Calculated properties

HCl-treated amorphous HfO₂ with 5.0 HCl/nm² adsorbed on a surface that started with 6.7 OH/nm², 1.20 nm² slab cell; r²SCAN+rVV10 (remark: a rebuilt layer, which a real surface needn't reach; one patch of a glass that a learned potential made); surface-modification-induced change in vacuum level relative to the electrostatic potential at the slab center 1.44 eV